DFT results

PBEsol+DMFT predicts that As2Ti (space group P6422, no. 181) has a largest long-lived d-shell local moment in the paramagnetic state of 0.071 μB, a max. d-shell μ_inst of 1.629 μB and a QP mass enhancement of 1.113. PBEsol+DMFT predicts that H6MnPt (space group R-3, no. 148) has a largest long-lived d-shell local moment in the paramagnetic state of 4.771 μB and a max. d-shell μ_inst of 4.796 μB. PBEsol+DMFT gives MoAs2 (space group P-6m2) a largest long-lived d-shell local moment in the paramagnetic state of 0.061 μB and a max. d-shell μ_inst of 1.751 μB. PBEsol+DMFT predicts that 2H-Se2V has a largest long-lived d-shell local moment in the paramagnetic state of 0.605 μB, a max. d-shell μ_inst of 1.874 μB and a QP mass enhancement of 1.642. PBEsol+DMFT predicts that awaruite (FeNi3) (biaxial ε∥ = +1.2%, (001) plane) has a largest long-lived d-shell local moment in the paramagnetic state of 2.569 μB and a max. d-shell μ_inst of 2.776 μB. PBEsol+DMFT predicts that Co2FeIr6Zr3 (space group C2/m, no. 12) (remark: not the ground state) has a largest long-lived d-shell local moment in the paramagnetic state of 1.853 μB, a max. d-shell μ_inst of 2.345 μB and a QP mass enhancement of 2.293. PBEsol+DMFT gives InO2V (space group R-3m, no. 166) ([0001], [1-100] shear strain component = +3%) a largest long-lived d-shell local moment in the paramagnetic state of 1.902 μB and a max. d-shell μ_inst of 2.137 μB. PBEsol+DMFT gives wolframite-type NiMoO4 (space group P2/c) (+2.4% uniaxial strain along [100]) (remark: not the ground state) a largest long-lived d-shell local moment in the paramagnetic state of 1.840 μB and a max. d-shell μ_inst of 1.890 μB.